- amorphous SiO$_{2}$ with a surface OH density of 4.1 nm⁻², C atom (in C7H8OSi; bonded to H and 2 C; one of 5 alike) of the adsorbed product of the step O-H* + O-SiPh(OMe)2* → (O)2SiPh(OMe)* + MeOH (earlier: SiPh(OMe)3 binds at O-H and loses OMe as MeOH), surface coverage 0.69 nm⁻²: r²SCAN ΔSCF on r²SCAN+rVV10 geometries (remark: its lab check passed, but had no case like this; one small patch, and a learned potential made the glass; the surface is metastable, as it has a lower form; the product may have lower forms) core-level C 1s binding energy (from the vacuum level of the adsorbate-free surface, calibrated to one measured line) 290.30 eV